Simulation summary

trigonal IrNi2Sb6 in P-31m | DFT-PBEsol | D(E) averaged from about 0.4 eV below to about 0.4 eV above EF 0.331 states/eV per atom
Ta5Nb3C8 in R-3m | DFT-HSE06 | D(E) averaged from about 0.4 eV below to about 0.4 eV above EF 0.270 states/eV per atom
tetragonal MgRu2Ge2 in P4/mbm, substitutional iron impurity at the ruthenium site, 1 in every 12 substituted | BEEF-vdW | D(E) averaged from about 0.4 eV below to about 0.4 eV above EF 0.411 states/eV per atom
cubic MgLi3 in Pm-3m, substitutional aluminum impurity at the lithium site, 1 in every 24 substituted | DFT-PBEsol | D(E) averaged from about 0.4 eV below to about 0.4 eV above EF 0.421 states/eV per atom
rhombohedral Ca2RhAl3 in R-3m, neutral rhodium antisite on the aluminum site, supercell of 24 atoms | rMS-RPBEl | D(E) averaged from about 0.4 eV below to about 0.4 eV above EF 0.543 states/eV per atom
rhombohedral Hg2NiTeO6 in R-3 | DFT-PBEsol (remark: not the ground state) | D(E) averaged from about 0.4 eV below to about 0.4 eV above EF 0.276 states/eV per atom | degree of spin polarisation around EF -58.46 % | maximum site-projected spin moment 1.552 μB
monoclinic SrYZn2Ga2 in C2/m, substitutional tantalum impurity at the strontium site, 1 in every 4 substituted | DFT-PBEsol | D(E) averaged from about 0.4 eV below to about 0.4 eV above EF 0.367 states/eV per atom
tetragonal Pt6PdAl in P4/mmm | DFT-r2SCAN | D(E) averaged from about 0.4 eV below to about 0.4 eV above EF 0.879 states/eV per atom
Ru3GaAl2 in Cmmm, neutral Ga-on-Al antisite, 24-atom cell | vdW-DF-C09 | D(E) averaged from about 0.4 eV below to about 0.4 eV above EF 0.766 states/eV per atom
rhombohedral InBiO2 in R-3m, substitutional cadmium impurity at the indium site, 1 in every 7 substituted | OFR2 | D(E) averaged from about 0.4 eV below to about 0.4 eV above EF 0.140 states/eV per atom
hexagonal TiNiGe in P-62m | DFT-PBEsol | D(E) averaged from about 0.4 eV below to about 0.4 eV above EF 0.705 states/eV per atom | Hill-averaged shear modulus GH 86.77 GPa | polycrystalline Young's modulus (Hill) 223.5 GPa | single-crystal elastic constant C11 272.5 GPa | single-crystal elastic constant C12 118.4 GPa | single-crystal elastic constant C13 134.1 GPa
triclinic Ti6RuSi11 in P1, well-separated dopants | MS-PBEl | D(E) averaged from about 0.4 eV below to about 0.4 eV above EF 0.467 states/eV per atom
rhombohedral Pd3AuSb8 in R-3, substitutional lead impurity at the antimony site (next to 1 Au, 2 Pd and 1 Sb), 1 in every 16 substituted | TASK | D(E) averaged from about 0.4 eV below to about 0.4 eV above EF 0.303 states/eV per atom
V3W6Cr2 in C2/m | DFT-PBEsol | D(E) averaged from about 0.4 eV below to about 0.4 eV above EF 0.550 states/eV per atom | Hill-averaged shear modulus GH 121.0 GPa | polycrystalline Young's modulus (Hill) 317.3 GPa | VRH Poisson's ratio 0.311 | polycrystalline P-wave velocity 5.521 km s⁻¹ | isotropic aggregate VS 2.892 km s⁻¹
triclinic HfZr2NbTe8 in P-1, neutral tellurium antisite on the zirconium site, supercell of 24 atoms | MS-PBEl | D(E) averaged from about 0.4 eV below to about 0.4 eV above EF 0.396 states/eV per atom
tetragonal BaMg6Al2 in P4/mmm, substitutional gold impurity at the magnesium site (14-fold site), dopant: Au, 4.17% | DFT-PBEsol | D(E) averaged from about 0.4 eV below to about 0.4 eV above EF 0.436 states/eV per atom
triclinic Ti6Cr2C3N5 in P1 | DFT-r2SCAN | D(E) averaged from about 0.4 eV below to about 0.4 eV above EF 0.248 states/eV per atom | degree of spin polarisation around EF -30.65 % | maximum site-projected spin moment 2.225 μB
cubic AuIn2 in Fm-3m, substitutional rhodium impurity at the indium site, 1 in every 16 substituted | DFT-r2SCAN (remark: doubtful) | D(E) averaged from about 0.4 eV below to about 0.4 eV above EF 0.394 states/eV per atom
tetragonal ThOsSi3 in I4mm | HISS | D(E) averaged from about 0.4 eV below to about 0.4 eV above EF 0.252 states/eV per atom
tetragonal TaPd2Cu in I4/mmm, neutral copper antisite on the palladium site, supercell of 32 atoms | DFT-PBEsol | D(E) averaged from about 0.4 eV below to about 0.4 eV above EF 0.571 states/eV per atom
Mg2TiPd9 in P4/mmm, Sc substituting for Ti, 1 in 4 | rev-vdW-DF2 | D(E) averaged from about 0.4 eV below to about 0.4 eV above EF 0.853 states/eV per atom
orthorhombic WTiO4 in Pmc2_1 | MS-PBEl | D(E) averaged from about 0.4 eV below to about 0.4 eV above EF 0.437 states/eV per atom
CrCuAl in P4/nmm, Ga substituting for Al, 1 in 8 | DFT-HSE06 | D(E) averaged from about 0.4 eV below to about 0.4 eV above EF 0.263 states/eV per atom
V2GaC in P63/mmc, Y substituting for V, 25% Y | r²SCAN+SOC (remark: doubtful: the average over energy may be far from the value at the Fermi level itself, and can even change the other way) | D(E) averaged from about 0.4 eV below to about 0.4 eV above EF 0.535 states/eV per atom